r2SCAN meta-GGA run on RuTaO4 in P-42_1m, #113 finished: calculated band gap = 0.3 eV
HSEsol run on Be2AlGeSiN5 in Cc finished: calculated band gap = 6.1 eV
HSE06 hybrid DFT run on 2H-AuAlO2 in P63/mmc finished: calculated band gap = 1.8 eV
HSE06 hybrid DFT run on Mg5Ta4O15 in P1 finished: calculated band gap = 5.2 eV